Compound  Space group  Case  Theory  Remark  E_surf [J/m^2]
V₂Cr₂GaSe₈ (110)  Imm2, #44  15.1 Å film  vdW-DF-C09  doubtful: it includes the strain energy of another functional's geometry  0.54